Calculated properties

amorphous Al2O3 with 7.2×10¹⁴ OH/cm², inhibitor layer of ethanethiol (bound by EtSH + OH* → C2H5S* + H2O), surface cell area 1.11 nm², 0.9 molecules nm⁻²
functional: r2SCAN+rVV10
remark: one patch of a glass that a learned potential made; the slab has a lower form
surface coverage θ from the molecules' van der Waals radii: 0.22
maximum pinhole diameter: 8.1 Å
average adsorbate height above the surface (to the top atom of each molecule): 2.2 Å